Calculated properties

DD-PBE0 on HSE06 geometries run on wurtzite AlN in P63mc, vacancy of Al, charge -2, spin 1/2, about Cs symmetry, nucleus: Al with 4 N at 1.88 to 1.90 Å, 4.62 Å from the atom with the most spin, mean of 2 alike (remark: the isotropic part lacks core polarization) finished: isotropic ²⁷Al hyperfine coupling a = 1.12 MHz, axial ²⁷Al hyperfine coupling b (A∥ = a + 2b) = 1.09 MHz